Q: What does MACE-MPA-0 (machine-learned potential) give for the (100) face of YPt<sub>2</sub>Cu in I4/mmm (8.2-Å-thick slab)?
A: The surface energy σ is 1.3 J/m².

Task: estimate the HSE06 result for the (010) face of PdNi<sub>2</sub>Ge<sub>2</sub> in Pm (12.9-Å-thick slab) (remark: doubtful: it includes the strain energy of another functional's geometry).
Answer: surface energy σ 1.5 J/m²

Task: estimate the r²SCAN result for Nb<sub>2</sub>Pd in I4/mcm.
Answer: lattice constant a 6.372 Å, lattice parameter c 5.151 Å, density ρ 9.279 g/cm³, mean distance to the closest neighbouring atom 2.664 Å and shortest interatomic distance d<sub>min</sub> 2.576 Å

Task: estimate the PBEsol result for a (110) film of W6Ag (about 8 Å thick ({521} on the underlying cubic axes)).
Answer: lattice constant a 5.223 Å, lattice constant b 5.270 Å, mean distance to the closest neighbouring atom 2.548 Å and separation of the outermost nuclei along the surface normal 7.053 Å

Q: What does PET-OMat-S (machine-learned potential) give for the (11-20) surface of Nb3WC4 in R-3m (6.3 Å film)?
A: The surface energy σ is 2.5 J/m².

Task: estimate the r²SCAN result for the (010) face of Fe<sub>2</sub>Hf<sub>3</sub>Si<sub>4</sub> in C2/m (7.8-Å-thick slab).
Answer: mean distance to the closest neighbouring atom 2.425 Å, film thickness t from the outermost nuclear positions 6.215 Å and shortest interatomic distance d<sub>min</sub> 2.259 Å

Q: What does r²SCAN give for a neutral calcium vacancy defect in Ca<sub>2</sub>RhPt<sub>3</sub> in R-3m (24-atom simulation cell)?
A: The average outward displacement of the defect's nearest neighbors is -0.047 Å and the largest atomic shift in the host crystal is 0.325 Å.

Q: What does r2SCAN+SOC give for the (100) face of SrMgAu<sub>5</sub> in I-4m2 (14.3-Å-thick slab)?
A: The density of states within about 0.2 eV of the Fermi energy is 0.280 states/eV per atom.